Simulation summary

GaAlPAs (P3m1), +3% biaxial strain in the (0001) plane by HSE06 → computed E_g 1.55 eV